First-principles data

At the r2SCAN level, the rock-salt MgO (001) surface (4.2 Å thick) shows an electron affinity χ of 1.60 eV. As measured, MgO (rocksalt, Fm-3m) has an electron affinity of 0.85 eV (300 K). According to PBE, a 2D sheet of 1T-HfS$_2$ (P-3m1) (N = 3 layers) has an electron affinity χ of 5.30 eV.